Relaxed structures from a DFT study of Ru(acac)3 adsorbed on Ru(10-15) precovered with 8.9 H per nm²

They can include metastable forms and reference structures, such as a clean host or a free molecule. Learned potentials proposed many of the starting structures, and made any amorphous part.

A slab (C15H36O6Ru101), relaxed in rev-vdW-DF2 with the first 50 atoms held:
158
Lattice="14.2115 0 0 -6.4626 11.9131 0 0 0 30" pbc="T T F"
Ru 7.378 0.919 6
Ru 6.086 3.301 6
Ru 4.793 5.684 6
Ru 3.501 8.067 6
Ru 2.208 10.449 6
Ru 0.273 0.148 6.134
Ru -1.02 2.53 6.134
Ru -2.312 4.913 6.134
Ru -3.605 7.296 6.134
Ru -4.897 9.678 6.134
Ru 4.793 1.058 6.803
Ru 3.501 3.441 6.803
Ru 2.208 5.824 6.803
Ru 0.916 8.206 6.803
Ru -0.377 10.589 6.803
Ru 11.899 0.287 6.937
Ru 10.607 2.67 6.937
Ru 9.314 5.053 6.937
Ru 8.022 7.435 6.937
Ru 6.729 9.818 6.937
Ru 2.208 1.198 7.607
Ru 0.916 3.581 7.607
Ru -0.377 5.963 7.607
Ru -1.669 8.346 7.607
Ru -2.962 10.729 7.607
Ru 9.314 0.427 7.741
Ru 8.022 2.81 7.741
Ru 6.729 5.192 7.741
Ru 5.437 7.575 7.741
Ru 4.144 9.957 7.741
Ru -0.377 1.338 8.411
Ru -1.669 3.72 8.411
Ru -2.962 6.103 8.411
Ru -4.254 8.485 8.411
Ru -5.547 10.868 8.411
Ru 6.729 0.567 8.544
Ru 5.437 2.949 8.544
Ru 4.144 5.332 8.544
Ru 2.852 7.714 8.544
Ru 1.559 10.097 8.544
Ru 11.25 1.477 9.214
Ru 9.957 3.86 9.214
Ru 8.665 6.242 9.214
Ru 7.372 8.625 9.214
Ru 6.08 11.008 9.214
Ru 4.144 0.706 9.348
Ru 2.852 3.089 9.348
Ru 1.559 5.471 9.348
Ru 0.267 7.854 9.348
Ru -1.026 10.237 9.348
Ru 8.67 1.612 10.02
Ru 7.375 4.001 10.004
Ru 6.083 6.384 10.009
Ru 4.784 8.767 10.007
Ru 3.502 11.158 10.014
Ru 1.555 0.848 10.119
Ru 0.268 3.22 10.118
Ru -1.033 5.608 10.12
Ru -2.323 7.987 10.123
Ru -3.618 10.378 10.13
Ru 6.074 1.764 10.792
Ru 4.78 4.136 10.765
Ru 3.487 6.524 10.775
Ru 2.2 8.919 10.796
Ru 0.916 11.289 10.798
Ru 13.193 0.957 10.929
Ru 11.884 3.384 10.908
Ru 10.588 5.744 10.928
Ru 9.293 8.116 10.942
Ru 7.986 10.518 10.939
Ru 2.171 4.241 11.635
Ru 0.875 6.641 11.602
Ru -0.394 9.043 11.627
Ru -1.682 11.419 11.617
Ru 10.577 1.121 11.749
Ru 3.463 1.888 11.651
Ru 9.271 3.479 11.714
Ru 7.964 5.859 11.736
Ru 6.678 8.267 11.721
Ru 5.409 10.645 11.695
Ru 0.888 2.006 12.332
Ru 6.655 3.685 12.447
Ru -0.444 4.374 12.361
Ru -1.735 6.75 12.412
Ru -2.986 9.17 12.396
Ru -4.341 11.595 12.379
Ru 7.965 1.265 12.488
Ru 5.397 5.995 12.477
Ru 4.115 8.402 12.471
Ru 2.838 10.778 12.504
H 3.718 0.647 13.043
Ru 12.57 2.182 13.034
H 1.285 5.25 13.034
H -0.078 7.606 12.981
H -1.465 10.053 12.995
Ru 11.189 4.495 13.124
Ru 9.937 6.976 13.141
Ru 4.171 3.809 13.25
Ru 8.694 9.35 13.177
Ru 5.431 1.501 13.341
Ru 2.895 6.192 13.335
Ru 1.609 8.56 13.262
Ru 0.29 10.94 13.329
Ru 7.316 11.757 13.279
H 7.102 8.621 13.445
H 8.446 6.071 13.459
H -1.393 5.392 13.642
H -3.946 10.162 13.636
H -2.683 7.792 13.659
H 4.454 7.011 13.812
H 1.841 10.099 14.092
H 9.033 8.005 14.333
H 8.316 10.682 14.279
H 3.402 4.91 14.482
H 2.148 7.341 14.493
O 8.405 1.689 14.573
Ru 10.503 1.929 14.643
O 3.961 11.791 14.58
H 8.321 4.348 14.821
O 12.509 2.051 15.073
C 7.42 2.403 15.089
O 10.682 3.944 15.103
H 3.678 9.342 15.147
C 4.937 11.096 15.062
C 13.315 0.937 15.22
C 5.723 0.463 15.316
O 0.162 11.385 15.26
C 6.279 11.536 15.282
C 6.144 1.848 15.399
H 5.437 9.018 15.36
C 7.705 3.802 15.547
H -2.474 11.108 15.455
H 0.867 2.12 15.577
C 4.617 9.721 15.568
H 6.774 4.355 15.726
H -1.968 6.035 15.847
H 10.534 6.465 15.761
H 6.872 10.81 15.84
H 3.675 0.896 15.911
H 5.467 2.537 15.91
C 4.408 0.079 15.958
C 0.332 1.272 16.029
H 1.014 0.414 16.081
C 10.913 4.43 16.295
C -2.941 5.876 16.341
H 8.269 3.747 16.497
O 10.314 1.482 16.646
H 4.491 9.787 16.664
H -1.873 11.727 17.015
H 0.029 1.562 17.052
H -2.894 6.252 17.369
C 10.821 3.678 17.469
C 10.541 2.305 17.601
H 11.004 4.225 18.392
C 10.498 1.685 18.974
H 11.307 0.944 19.061
H 9.55 1.142 19.1
H 10.605 2.43 19.771

A slab (C15H36O6Ru101), relaxed in rev-vdW-DF2 with the first 50 atoms held:
158
Lattice="14.2115 0 0 -6.4626 11.9131 0 0 0 30" pbc="T T F"
Ru 7.378 0.919 6
Ru 6.086 3.301 6
Ru 4.793 5.684 6
Ru 3.501 8.067 6
Ru 2.208 10.449 6
Ru 0.273 0.148 6.134
Ru -1.02 2.53 6.134
Ru -2.312 4.913 6.134
Ru -3.605 7.296 6.134
Ru -4.897 9.678 6.134
Ru 4.793 1.058 6.803
Ru 3.501 3.441 6.803
Ru 2.208 5.824 6.803
Ru 0.916 8.206 6.803
Ru -0.377 10.589 6.803
Ru 11.899 0.287 6.937
Ru 10.607 2.67 6.937
Ru 9.314 5.053 6.937
Ru 8.022 7.435 6.937
Ru 6.729 9.818 6.937
Ru 2.208 1.198 7.607
Ru 0.916 3.581 7.607
Ru -0.377 5.963 7.607
Ru -1.669 8.346 7.607
Ru -2.962 10.729 7.607
Ru 9.314 0.427 7.741
Ru 8.022 2.81 7.741
Ru 6.729 5.192 7.741
Ru 5.437 7.575 7.741
Ru 4.144 9.957 7.741
Ru -0.377 1.338 8.411
Ru -1.669 3.72 8.411
Ru -2.962 6.103 8.411
Ru -4.254 8.485 8.411
Ru -5.547 10.868 8.411
Ru 6.729 0.567 8.544
Ru 5.437 2.949 8.544
Ru 4.144 5.332 8.544
Ru 2.852 7.714 8.544
Ru 1.559 10.097 8.544
Ru 11.25 1.477 9.214
Ru 9.957 3.86 9.214
Ru 8.665 6.242 9.214
Ru 7.372 8.625 9.214
Ru 6.08 11.008 9.214
Ru 4.144 0.706 9.348
Ru 2.852 3.089 9.348
Ru 1.559 5.471 9.348
Ru 0.267 7.854 9.348
Ru -1.026 10.237 9.348
Ru 8.676 1.604 9.979
Ru 7.37 3.998 9.996
Ru 6.078 6.389 10.01
Ru 4.785 8.761 10.009
Ru 3.509 11.145 10.018
Ru 1.56 0.857 10.131
Ru 0.271 3.225 10.123
Ru -1.019 5.604 10.131
Ru -2.315 7.988 10.122
Ru -3.607 10.382 10.136
Ru 6.053 1.749 10.781
Ru 4.786 4.134 10.773
Ru 3.483 6.517 10.769
Ru 2.196 8.907 10.793
Ru 0.916 11.282 10.787
Ru 13.181 0.961 10.928
Ru 11.887 3.379 10.91
Ru 10.595 5.746 10.932
Ru 7.996 10.511 10.931
Ru 9.296 8.123 10.957
Ru 3.469 1.899 11.638
Ru 2.176 4.245 11.619
Ru 0.876 6.681 11.633
Ru -0.377 9.019 11.633
Ru -1.694 11.421 11.628
Ru 10.588 1.116 11.728
Ru 9.301 3.49 11.678
Ru 7.979 5.855 11.717
Ru 6.711 8.257 11.731
Ru 5.423 10.654 11.71
Ru 7.963 1.33 12.402
Ru 0.836 2.023 12.379
Ru -0.456 4.387 12.374
Ru -1.73 6.752 12.392
Ru -2.984 9.168 12.397
Ru -4.295 11.535 12.368
Ru 6.673 3.647 12.468
Ru 5.386 6.038 12.497
Ru 4.092 8.367 12.508
Ru 2.834 10.833 12.513
H 3.806 0.603 12.987
H 1.205 5.173 13.002
H -1.361 10.047 12.966
Ru 12.485 2.088 13.079
Ru 11.203 4.513 13.126
Ru 9.938 6.959 13.146
Ru 8.701 9.327 13.122
H 4.477 10.057 13.176
Ru 7.381 11.728 13.207
Ru 4.159 3.852 13.292
Ru 2.861 6.166 13.3
H 5.725 7.718 13.27
Ru 1.574 8.558 13.268
Ru 0.384 10.922 13.304
Ru 5.531 1.425 13.372
H 8.537 5.911 13.437
H -1.377 5.388 13.66
H -2.685 7.79 13.66
H -3.952 10.238 13.677
H 5.778 4.716 13.785
H 7.285 10.074 13.907
O 8.142 2.271 14.265
H 8.882 7.928 14.258
O 1.206 2.38 14.434
H 4.554 2.511 14.405
O 2.976 11.727 14.442
Ru 10.134 1.822 14.531
H 3.354 4.927 14.506
H 2.118 7.277 14.46
O 12.268 1.582 15.042
C 7.021 1.732 14.953
O 10.602 3.782 15.012
C 1.751 11.325 14.98
C 12.931 0.367 15.119
C 7.089 0.294 15.2
C 0.184 0.356 15.253
C 1.094 1.481 15.312
H 4.759 10.99 15.384
H 2.583 9.408 15.558
H 10.388 6.325 15.678
H 6.443 3.647 15.774
H -2.14 5.838 15.908
H 6.309 10.292 15.932
C 5.715 11.212 15.871
H -5.938 11.434 15.875
C 1.954 10.21 15.984
H -0.073 11.854 15.965
C 6.615 2.617 16.114
H 2.877 0.821 16.244
C 10.65 4.276 16.222
C 11.055 5.708 16.313
H 0.998 9.776 16.305
O 9.795 1.387 16.491
C 2.067 1.545 16.456
H 2.514 2.545 16.512
H 5.69 2.247 16.578
H 7.414 2.626 16.876
H 2.484 10.614 16.866
H 5.499 11.577 16.892
H -3.194 6.076 17.345
H 1.604 1.261 17.411
C 10.356 3.545 17.373
C 9.97 2.197 17.469
H 10.44 4.091 18.311
H 8.707 1.145 18.844
C 9.714 1.589 18.824
H 10.43 0.771 18.998
H 9.804 2.323 19.633
